Computed values

## MoSeTe [P-6m2]
optB88-vdW results
lowest optical phonon at the zone centre (negative if imaginary): 19.94 cm⁻¹

## Sb2SSeTe [R3m, no. 160]
PET-OMAD-S+D3(BJ) (machine-learned potential) results
lowest optical phonon at the zone centre (negative if imaginary): 57.73 cm⁻¹